First-principles data

Q: What does r2SCAN meta-GGA give for monoclinic Au5Ge (C2)?
A: The mass per unit volume is 16.6 g cm⁻³.

Task: estimate the r2SCAN meta-GGA result for La5Sn3N (C2/m).
Answer: mass per unit volume 6.62 g cm⁻³

Task: estimate the r²SCAN+U result for monoclinic titanium borate (TiBO3) (C2/c).
Answer: mass per unit volume 3.73 g cm⁻³

Q: What does r2SCAN meta-GGA give for orthorhombic Au2LaAs2 (Cmcm)?
A: The mass per unit volume is 10.5 g cm⁻³.